InGaZnO4 (space group P2/m), Si on Ga's site next to a vacancy of Ga, Ga and Zn ordered in rows, charge -1, spin 1/2, about C1 symmetry; PBEsol on HSE06 geometries (remark: this charge is never the stable one); summed spin population Σρ(Ga) -0.01 electrons; summed spin population Σρ(In) 0.00 electrons; summed spin population Σρ(O) 0.92 electrons; summed spin population Σρ(Si) 0.00 electrons; summed spin population Σρ(Zn) 0.09 electrons
RuCp2 adsorbed on Ru(10-11); RPBE//rev-vdW-DF2 (remark: the same calculation in rev-vdW-DF2 missed its lab check); surface binding energy of the adsorbate, Eb (negative if bound) 0.29 eV; formation energy relative to Ru(s), CH4(g) and H2(g) 13.28 eV
Mo on the Ti site at the (011) twin boundary in C54 TiSi2, one solute atom per 1.13 nm², Miller indices for the setting with short a, intermediate b and long c; r2SCAN (remark: not checked against measurements); change in ideal work of separation per segregant atom, Rice-Wang thermodynamic model, segregant at its most favourable site on either fracture surface (negative if embrittling) -0.09 eV; W_sep(segregated) − W_sep(clean), solute at the lowest-energy site on either fracture surface -0.01 J m⁻²; energy to transfer the solute from a substitutional site in bulk TiSi2 to its most stable site on either fracture surface -0.03 eV
rutile SnO2, point defect Ga(Sn), charge-state-specific ground-state geometry; HSE06 (remark: the supercell may bias an open shell's anisotropy; not checked against measurements); ε(0/-1) − E_VBM at ΔV/V = -1.5% (hydrostatic) 0.668 eV; ε(0/-1) − E_VBM at ΔV/V = +1.5% (hydrostatic) 0.699 eV; thermodynamic transition level ε(0/-1) relative to the valence band maximum under -2% biaxial strain in the (001) plane 0.673 eV; thermodynamic transition level ε(0/-1) relative to the valence band maximum under +2% biaxial strain in the (001) plane 0.701 eV; CTL (0/-1) referenced to the valence band edge at -1% strain, uniaxial loading along [100] 0.684 eV; CTL (0/-1) referenced to the valence band edge at +1% strain, uniaxial loading along [100] 0.688 eV
perovskite SrHfO3 with 1 Hf for Sr and 1 Sr vacancy in 8 formula units, lowest arrangement found, stress-free, space group Pmm2, pseudocubic axes a ≤ b ≤ c, single domain at 0 K and fixed strain; PBEsol (remark: the same calculation in r2SCAN+rVV10 missed its lab check); Tr(ε_static)/3 29.2; a-axis static dielectric constant 37.0; b-axis static dielectric constant 25.8; static relative permittivity along the c axis 24.9
zinc blende Ga0.75Sc0.25N with Al on 50% of the cation sites, stress-free, one quasi-random Al24Sc12Ga12N48 cell; LDA (remark: not checked against measurements); ΔE relative to wurtzite 71.9 meV per formula unit
monoclinic HfO2 (space group P2_1/c), point defect C(i), net magnetization 0 μB (q = +4), 1 μB (q = +3), metastable geometry for q = +3; HSE06 (remark: one charge is never the lowest (negative U); the host also self-traps holes; such values missed their lab check); free-to-bound emission linewidth at 0 K (hole capture in charge state +3) 0.54 eV
nitrogen atom replacing sulfur in a free-standing 1T-ZrS2 monolayer; dielectric-dependent range-separated hybrid r2SCAN (remark: the defect holds the carrier little better than the perfect sheet does; a charge is only barely stable; such values missed their lab check); (2+/+) CTL above the VBM 0.36 eV; (2+/+) CTL below the CBM 2.50 eV; vacuum-aligned ε(+2/+1) -7.15 eV
NiSi2 thermal ALD with alternating Ni(CO)4 and SiH4 pulses, Ni(CO)4 first, on Si-terminated NiSi2(111), doses: 10 Pa for 2 s then 100 Pa for 10 s, with 5 s purges; a mean-field microkinetic model on r2SCAN+rVV10//rev-vdW-DF2 (worse than guessing on published processes) (remark: this model missed its lab check; growth from the precursor alone may be false; the model has no sink for the precursor's carbon, so any that stays limits growth; saturation is unsure, as dense layers rebuild the surface; unlimited, CVD-like growth from an endless supply of gas); net Ni atom uptake per ALD cycle at 400 °C 8.1 atoms/nm²; net Si atom uptake per ALD cycle at 400 °C 16 atoms/nm²
NH2 adsorbed on Ir(111) precovered with 3.1 acac per nm², 1.61 nm² cell, acac: acetylacetonate; rev-vdW-DF2 (remark: the layer rearranges into a lower form than its reference; the layer has a lower arrangement that the search missed; the search may have missed a lower arrangement of the layer); net QTAIM charge on the adsorbate -0.24 e; adsorbate-induced work function change -0.25 eV; highest harmonic wavenumber of the adsorbate 3414 cm^-1
Cl substituting for Al at the coincidence interface of Al3Sc(111) with Ti-terminated TiN(111), one solute atom per 0.87 nm², matched at 1:4 surface cells, rotated by 0°, TiN strained by -3.4% and -3.4%; r2SCAN (remark: this method missed its lab check; an idealized interface, with no sites tried inside the TiN; the conductor would break within itself first); effect of solute on work of separation, per solute atom, Rice-Wang (positive = cohesion-enhancing, negative = embrittling), Al3Sc-side fracture surface carrying the solute -2.84 eV; change in work of separation per unit area, solute on the Al3Sc fracture surface -0.52 J m⁻²
fluorinated α-Al2O3(0001), with 15.3 F per nm², reaction Al* + 3 F* + 2 HCl(g) → Al vacancy + AlFCl2(g) + 2 HF(g) at a top Al atom (originally bonded to 3 O and 3 F), 1.37 nm² cell; r2SCAN+rVV10 (remark: this method missed its lab check on which materials etch); energy change of the overall reaction per etched atom 5.29 eV